formula & symmetry & case & method & result \\
\hline
Pd5TiZn & #123 & - & HSE06 hybrid DFT & N(E) within ~0.2 eV of EF 0.352 states/eV per atom; GH 55.02 GPa; modulus of elasticity (Hill average) 146.8 GPa; second-order elastic constant C11 223.2 GPa; second-order elastic constant C12 100.5 GPa; second-order elastic constant C13 132.0 GPa \\
Al3MnRh2 & #123 & ε_biax = +3% in the (110) plane, all other strains zero & DFT-LDA & N(E) within ~0.2 eV of EF 0.352 states/eV per atom; spin polarisation of the electronic states near the Fermi level -9.51 %; largest local magnetic moment (spin contribution) 2.390 Bohr magnetons \\
GePRu2Sc & #107 & using the LaRu2GeP cell parameters & r2SCAN meta-GGA & N(E) within ~0.2 eV of EF 0.390 states/eV per atom \\
As2Mg & #11 & - & r2SCAN meta-GGA & N(E) within ~0.2 eV of EF 0.142 states/eV per atom \\